crystal & case & method & remark & result \\
\hline
Si(110) covered by a monolayer of hydrogen (one atom bound to each uppermost Si) & reaction Si-H* + RuCp2 → Si-Ru(C5H5)* + CpH (RuCp2 = bis(cyclopentadienyl)ruthenium), A = 1.25 nm², P = 10 Pa & transition-state theory on r2SCAN+rVV10 & this method missed its lab check on sticking probabilities & Arrhenius activation energy of the reaction from the adsorbed state (250 °C) 2.33 eV; log10 of the prefactor of the reaction from the adsorbed state in s⁻¹ (250 °C) 13.2; log10 of the rate constant of the reaction from the adsorbed state in s⁻¹ (250 °C) -9.2; log10 of the reverse rate constant in s⁻¹ (250 °C) 10.8; log10 of the reaction probability per collision (250 °C) -22.2 \\
clean W(110) surface & reaction HfCp(NMe2)3 → C11H22HfN3* + H* (by C-H scission; HfCp(NMe2)3 = (cyclopentadienyl)tris(dimethylamido)hafnium) at a full inhibitor layer of aniline (bound by aniline → C6H6N* + ½ H2; 2.7 per nm²), A = 1.48 nm², P = 10 Pa & transition-state theory on rev-vdW-DF2//r2SCAN+rVV10 & not checked against measurements; with estimated vibrations & Arrhenius activation energy of the reaction from the adsorbed state (250 °C) 1.10 eV; log10 of the rate constant of the reaction from the adsorbed state in s⁻¹ (250 °C) -2.3; log10 of the reaction probability per collision (250 °C) -14.6 \\
clean Cu(111) surface & reaction [C4H9S]* + Si(NCO)4 → NCO* + [C4H9S]Si(NCO)3 at a full inhibitor layer of butanethiol (bound by BuSH → C4H9S* + ½ H2; 6.1 per nm²), A = 1.48 nm², P = 10 Pa & transition-state theory on r2SCAN+rVV10 & not checked against measurements; a surface atom is drawn up, over an unknown barrier; an inhibitor lifts off the surface, over an unknown barrier; from a constrained structure, not a true saddle; with estimated vibrations & Arrhenius activation energy of the reaction from the adsorbed state (250 °C) 4.39 eV; log10 of the prefactor of the reaction from the adsorbed state in s⁻¹ (250 °C) 11.8; log10 of the rate constant of the reaction from the adsorbed state in s⁻¹ (250 °C) -30.4; log10 of the reaction probability per collision (250 °C) -45.4 \\
amorphous MoO3 with 4.1 OH per nm² (a model of molybdenum's native oxide) & reaction Ru(cymene)(chd) → Ru(cymene)* + chd (Ru(cymene)(chd) = (1,3-cyclohexadiene)(p-cymene)ruthenium), 1.46 nm² cell, gas at 10 Pa & transition-state theory on HSE06-D3(BJ)//r2SCAN+rVV10 & r2SCAN+rVV10 missed its lab check on sticking probabilities; a lower path may exist; an upper limit; from a constrained structure, not a true saddle; its electronic state is in doubt; one patch of a glass that a learned potential made; with estimated vibrations & Arrhenius activation energy of the reaction from the adsorbed state (250 °C) 1.95 eV; log10 of the rate constant of the reaction from the adsorbed state in s⁻¹ (250 °C) -6.1; log10 of the reaction probability per collision (250 °C) -9.3 \\